Q: What does the study of doping limits (r2SCAN+rVV10, against HSE06's band edges) give for B6As in R-3m?
A: The depth of the n-type pinning level below the bottom of the conduction band is 0.14 eV and the p-type doping limit above the VBM is -0.85 eV.

Q: What does r2SCAN+DMFT at 600 K with a fixed double counting give for hexagonal TiMn2 in P63/mmc (double counting: fixed, kelvin: 600)?
A: The magnetic-ion contribution to the states at the poorer edge of the DMFT gap (0 if there is no gap or a wide band sets it) is 0.00 %.

Task: estimate the DFT-r2SCAN result for hexagonal ScMn6Ge6 in P6/mmm.
Answer: elongation ratio of the Wulff shape 1.14, flatness of the minimum-surface-energy crystal shape 1, mean surface energy of the equilibrium morphology 1.495 J/m2 and formation energy of a 5 nm nanoparticle -0.121 eV/atom

Q: What does r2SCAN+rVV10 give for a neutral tellurium monovacancy (VTe) in rhombohedral TlYTe2 in R-3m?
A: The change in net magnetic moment per vacancy is 0.00 Bohr magnetons.

Task: estimate the r2SCAN+U result for a neutral O vacancy in Li6Mn9O20 in P-1 (O-rich).
Answer: E_form 2.53 eV

Q: What does r2SCAN+U give for monoclinic VSbO5 in C2/c?
A: The atomic volume is 14.4 A^3/atom.

Q: What does DFT-r2SCAN give for the (100) surface of Nb3Zn3N in Fd-3m?
A: The surface energy σ is 2.46 J/m2.

Q: What does r2SCAN+rVV10 give for tetragonal HfCuGe2 in P4/nmm?
A: The net spin moment is 0.00 μB per atom.

Q: What does DFT-r2SCAN give for the monoclinic Sr3CaTi4O12 (120) surface in Pm?
A: The surface energy σ is 1.29 J/m2.

Task: estimate the HSEsol result for Sr16V7MoO32 in C2/m (remark: the magnetic order is undecided).
Answer: net spin moment 0.16 μB per atom

Task: estimate the r2SCAN+rVV10 result for the (11-23) surface of Sb(N3)3 in R-3.
Answer: surface energy σ 0.22 J/m2

Task: estimate the BEEF-vdW, on RPBE's structures result for the rock-salt lanthanum antimonide (100) surface (slab: large).
Answer: BEEF-vdW oxygen adsorption energy E_ads -0.63 eV

Q: What does r2SCAN+rVV10 give for the tetragonal YZr2N3 (110) surface in I4/mmm?
A: The surface energy σ is 1.60 J/m2.

Task: estimate the DFT-r2SCAN result for cubic KW31 in Fm-3m (ISPIN = 1).
Answer: atomic volume 16.1 A^3/atom

Q: What does r2SCAN+rVV10 give for trigonal SrSiTeO6 in P312?
A: The calculated Eg^dir is 4.52 eV.

Task: estimate the DFT-HSE06 result for monoclinic CrTi2O5 in C2/c.
Answer: net spin moment 0.25 μB per atom

Q: What does DFT-r2SCAN give for trigonal HfZr2N3 in P-3m1?
A: The bulk modulus B0 is 268 GPa.

Q: What does r2SCAN+rVV10 give for the C14 MgZn2 (10-10) surface?
A: The surface energy σ is 1.08 J/m2.

Q: What does DFT-HSE06 give for monoclinic monocalcium aluminate in P21/m?
A: The E_form is -3.16 eV/atom.
Experimentally, CaAl2O4 (orthorhombic) has a formation enthalpy of -2326 kJ/mol.

Q: What does DFT-HSE06 give for cubic Gd3Sc5O12 in Ia-3d?
A: The calculated band gap is 5.54 eV.

Q: What does r2SCAN+D4 give for orthorhombic samarium tritelluride in Cmcm?
A: The bulk modulus B0 is 43 GPa.

Q: What does DFT-r2SCAN give for tetragonal PdCd in P4/mmm?
A: The theoretical density is 10.75 g/cm3, the formation energy with respect to competing phases is -51 meV/atom, the atomisation energy per atom is 3.05 eV/atom and the electronic DOS g(EF) is 0.23 per eV per atom.

Q: What does DFT-HSE06 give for monoclinic Ba5SrMo4O18 in C2?
A: The calculated band gap is 4.38 eV.

Task: estimate the r2SCAN+U result for K3Ni2O4 in Cmcm (remark: the magnetic order is undecided).
Answer: net spin moment 0.11 μB per atom

Q: What does DFT-HSE06 give for monoclinic ScGa7N8 in Cm?
A: The calculated band gap is 3.38 eV.

Task: estimate the DFT-r2SCAN result for cubic Y6In2N in Fm-3m.
Answer: modulus of rigidity (G) 42 GPa

Task: estimate the DFT-r2SCAN result for the cubic NiGaSi (111) surface in F-43m (ISPIN = 1).
Answer: surface energy σ 1.38 J/m2

Task: estimate the DFT-r2SCAN result for the tetragonal Zr4Cu3 (001) surface in I4/mmm.
Answer: adsorption energy of intact H2O (r²SCAN) -0.97 eV

Q: What does r2SCAN+rVV10 give for cubic Ti7WN8 in Fm-3m?
A: The theoretical density is 6.90 g/cm3, the formation energy with respect to competing phases is 51 meV/atom, the atomisation energy per atom is 6.86 eV/atom and the electronic DOS g(EF) is 0.41 per eV per atom.

Q: What does DFT-r2SCAN give for orthorhombic NdSbSe in Pnma?
A: The modulus of rigidity (G) is 42 GPa and the elastic modulus is 104 GPa.

Task: estimate the DFT-r2SCAN result for the boron trioxide-I (01-11) surface.
Answer: surface energy σ 0.38 J/m2
Experimentally, B2O3 (phase not stated) has a mean surface energy of 0.096 J/m² (solid).

Q: What does r2SCAN+U give for the (121) surface of ScVO3 in Pnma?
A: The adsorption energy E_ads of NH3 on a surface metal or metalloid cation is -1.35 eV.